the (11-20) trigonal Hf₂Ni₄ZnGa surface [No. 164] (10.1 Å film) was studied in r²SCAN+rVV10, where its work function equals 4.54 eV.
Within optB88-vdW, monoclinic Cu₂Ag₂TiTe₄ [No. 5] is found to have a mean electron effective mass of 1.23 m_e.